DFT results

hexagonal intermetallic Al<sub>5</sub>W in P6<sub>3</sub>22, W vacancy defect (Vac<sub>W</sub>) by r2SCAN + dilute-defect thermodynamics with r2SCAN vibrations (remark: this method missed its lab check on diffusion in compounds) -> log10 of the equilibrium defect concentration per lattice site at 400 °C in the stoichiometric crystal -15.0, log10 c<sub>eq</sub> (per lattice site) at 400 °C, Al-rich by 0.2 at.% -8.3, log10 c<sub>eq</sub> (per lattice site) at 400 °C, W-rich by 0.2 at.% -23.0
elemental silicon, Ga-vacancy complex (Vac<sub>Si</sub>–Ga<sub>Si</sub>), spin state with total moment 0 μB for defect charge +1 and 1 μB for defect charge 0 by DD-r2SCAN (remark: such values missed their lab check) -> vertical emission energy for recombination of a conduction band electron with the defect in charge state +1 0.82 eV, vertical photoionisation energy for electron release from charge state 0 1.06 eV, vertical PL energy, valence band hole captured by the defect at q = 0 0.09 eV, vertical hole photoionization energy of the defect in charge state +1 0.33 eV
a-ZrO<sub>2</sub> on a-Al<sub>2</sub>O<sub>3</sub>, Zr atom (bonded to 5 O at 2.04 to 2.48 Å; 2.5 Å from the defect's centre; 2.0 Å into the amorphous ZrO2 from the interface) at an O vacancy (charge 0; 3.1 Å into the amorphous ZrO2 from the interface) in a stack by r2SCAN ΔSCF on HSE06 geometries (remark: atoms' shifts narrowly missed their lab check; one small model of the interface; includes a wider rearrangement of the stack) -> Zr 3d core-electron binding energy shift (ΔCEBE), zeroed at the interior average of the amorphous ZrO<sub>2</sub> film without the defect -1.51 eV
hydroxylated anatase TiO2(001), with 4.7 terminal OH per nm², after replacing 1.6 OH per nm² by Br, reaction OH(surface) + 1/2 Br2(g) → Br(surface) + 1/2 O2(g) + 1/2 H2(g), 1.28 nm² cell by rev-vdW-DF2//r2SCAN+rVV10 (remark: not checked against measurements; a rebuilt layer, which a real surface needn't reach) -> mean reaction energy between zero coverage and this coverage 1.89 eV
β-trisilicon tetranitride in P6<sub>3</sub>/m, Si-on-N antisite (Si<sub>N</sub>), charge -1, on the N site with 3 Si at 1.73 to 1.74 Å, atom: Si with 3 Si at 2.12 to 2.17 Å, part of the defect by PBEsol ΔSCF on r2SCAN geometries (remark: such values missed their lab check; the frozen core may make Si's shifts 10 to 20% too large) -> Si 2p binding energy shift with respect to the pristine bulk -4.84 eV
the reaction MoO2(NH)* → MoO2* + NH* on Mo/N-terminated β-Mo2N(001) by harmonic transition-state theory on optB88-vdW//rev-vdW-DF2 (remark: the same calculation in rev-vdW-DF2 missed its lab check on barriers) -> lg(k<sub>fwd</sub>/s⁻¹) at 200 °C 3.5, lg(k<sub>fwd</sub>/s⁻¹) at 300 °C 5.2, lg(k<sub>fwd</sub>/s⁻¹) at 400 °C 6.3, log10 of the reverse rate coefficient in s⁻¹ per surface site at 300 °C, for unit coverages of the reacting species 1.8
amorphous SiO<sub>2</sub> film surface with an areal OH density of 4.1/nm², reaction BuSH → SBu* + H* (by S-H scission, opening one of the surface's Si-O bonds; BuSH = butanethiol), 1.45 nm² supercell by optB88-vdW//r2SCAN+rVV10 (remark: not checked against measurements; one patch of a glass that a learned potential made; the slab has a lower form) -> reaction energy to the adsorbed products, relative to the separated reactants -0.44 eV
Ca-Ta co-doped h-BN-like AlN (16.7% Ca, 8.33% Ta of cation sites), constrained to be planar, stress-free, Al<sub>36</sub>Ca<sub>8</sub>Ta<sub>4</sub>N<sub>48</sub> SQS supercell, one configuration by HSE06 on r2SCAN+rVV10 geometries (remark: not checked against measurements) -> relative energy with respect to the wurtzite phase 204.0 meV per formula unit
SiClF<sub>2</sub>(ads) → SiClF(ads) + F(ads) on Si-terminated tetragonal WSi<sub>2</sub>(112) by optB88-vdW//rev-vdW-DF2 (remark: the same calculation in rev-vdW-DF2 missed its lab check; the surface itself rearranges) -> activation barrier relative to the adsorbed reactant 0.44 eV
loss of SiH<sub>3</sub> from Hf(SiH<sub>3</sub>)Cl<sub>3</sub> to give HfCl<sub>3</sub> in the gas phase by CCSD(T)//ωB97X-D3(BJ) (remark: not checked against measurements) -> BDE at 0 K 2.65 eV
Ge at the Σ13 (431)[-111] symmetric tilt grain boundary in bcc Mo, most stable solute configuration, Γ = 1/1.01 atoms/nm² by r2SCAN -> solute-to-nearest-Mo distance for the Ge solute 2.51 Å, Bader charge of the Ge solute -0.73 e, Voronoi cell volume of the Ge solute 15.5 Å³
rhombohedral IGZO in R3m, Al replacing Zn (Al<sub>Zn</sub>), modeled as ordered, q = +1 defects at 1E20/cm³, 300 K, single-mode relaxation-time approximation, no phonon scattering by electrons or holes by r2SCAN + T-matrix and Boltzmann transport (remark: this method missed its lab check on dopants that give free carriers; the defect's scattering is probably a little low; the real, disordered material conducts heat much less well) -> upper cutoff frequency for 50% of the cumulative phonon thermal conductivity 1.6 THz, phonon mean free path Λ corresponding to a normalized cumulative thermal conductivity of 50% 220 nm
gaseous Al(C2H5)2(hfac), 10 Pa in 100 Pa of N2, hfac: hexafluoroacetylacetonate by unimolecular rate theory on r2SCAN-D4//PBE0-D3(BJ) (remark: the same calculation in ωB97M-V missed its lab check on main-group rates; faster routes may be missing) -> log10 of an upper bound on the total one-step unimolecular decomposition rate in s⁻¹ at 100 °C -9.5, log10 of an upper bound on the total one-step unimolecular decomposition rate in s⁻¹ at 200 °C -3.2, log10 of an upper bound on the total one-step unimolecular decomposition rate in s⁻¹ at 300 °C 0.9, log10 of an upper bound on the total one-step unimolecular decomposition rate in s⁻¹ at 400 °C 3.8, temperature where the upper bound to the summed rate of one-step unimolecular decomposition pathways equals 0.01 s⁻¹ 225 °C
cubic zirconium mononitride in Fm-3m, Cu in an interstitial position (Cu<sub>i</sub>) by optB86b-vdW on r2SCAN geometries (remark: not checked against measurements; it pushes an atom of N off its site) -> dissolution energy of Cu, referenced to bulk Cu 7.21 eV
(2×1) phase of Cl-covered Ge(001), neutral P atom on Ge's site, 1.28 nm² surface cell by r2SCAN+rVV10 (remark: this method missed its lab check) -> E<sub>seg</sub>(9→1), top layer, negative = favourable 0.21 eV, segregation energy from the ninth to the second atomic layer, negative if favourable -0.25 eV, energy of the atom in the third layer between the dimer rows relative to the ninth layer 0.08 eV, ΔE(9→3) under a dimer row, negative when favorable -0.23 eV, segregation energy from the ninth to the fourth atomic layer (between the dimer rows), negative if favourable 0.01 eV, segregation energy from the ninth to the fourth atomic layer (under a dimer row), negative if favourable -0.17 eV
wurtzite-type GaN containing Ge at 6.25% of cation sites and charge-balancing cation vacancies at 2.08% of cation sites, stress-free, single Ga<sub>44</sub>Ge<sub>3</sub>N<sub>48</sub> special quasirandom structure, collective polarization reversal through the hexagonal-BN-like intermediate by r2SCAN+rVV10 -> volume per cation site (TS) 22.13 Å³, (c/a)_TS 1.432, calculated bandgap energy (at the transition state) 1.7 eV